Calculated properties

r2SCAN+rVV10 gives orthorhombic AcClTe [Pnma, no. 62] an energy spacing of the two uppermost valence bands of 0.09 eV.